Computed values

LiAgCu (Imma) by SevenNet-0 (machine-learned potential) -> formation energy per atom -0.06 eV/atom
TaZrN (P4/nmm) by PET-OMAD-S (machine-learned potential) -> formation energy per atom -0.93 eV/atom
Fe2Cr2O7 (C2/m) by PBE+U -> formation energy per atom -1.70 eV/atom
BaSrRu2O6 (Amm2) by SevenNet-l3i5 (machine-learned potential) -> formation energy per atom -1.69 eV/atom
2H-tin disulfide by PET-MAD-S 1.6+D3(BJ) (machine-learned potential) -> formation energy per atom -0.60 eV/atom [measured: formation enthalpy = -167 kJ/mol (298 K)]
Ag5CuIn2 (Pmm2) by PBE (remark: doubtful: it includes the strain energy of another functional's geometry) -> formation energy per atom 0.00 eV/atom
NdLu2CrSe6 (P2_1/m) by PBE -> formation energy per atom -1.79 eV/atom
HfZr2TiN4 (C2/m) by r2SCAN -> formation energy per atom -1.97 eV/atom
Ti2CN (P4/mmm) by PET-MAD-S 1.6 (machine-learned potential) -> formation energy per atom -1.55 eV/atom
SrPbBiTaO6 (Amm2), Amm2 order with 100% unlike pairs by SevenNet-0 (machine-learned potential) -> formation energy per atom -2.09 eV/atom
SnZrO3 (P4mm) by PBE -> formation energy per atom -2.42 eV/atom
Hg3Zn3P4 (P-43m) by PET-OMat-S (machine-learned potential) -> formation energy per atom 0.24 eV/atom
SnSiO4 (C2) by MACE-MPA-0 (machine-learned potential) -> formation energy per atom -2.21 eV/atom
Cu3Bi3Sn2 (P4mm) by r2SCAN -> formation energy per atom 0.31 eV/atom
HfPtS4 (P2/m) by LDA (remark: doubtful: it includes the strain energy of another functional's geometry) -> formation energy per atom -1.03 eV/atom
Ru4Ge3Sn (R3) by AM05 (remark: doubtful: it includes the strain energy of another functional's geometry) -> formation energy per atom -0.18 eV/atom